Calculated properties

Calculations on Ag11AuV12F72 in P2/m, monoclinic with r²SCAN yield a magnetic moment of 0.00 μ_B/atom.
With r2SCAN+rVV10, we obtain for AgNO3 in P4_332, cubic a ρ of 2.12 g/cc and a cohesive energy of 3.53 eV/atom. When AgNO3 (orthorhombic, Pbca) is measured, the density is 4.35 g/cm³.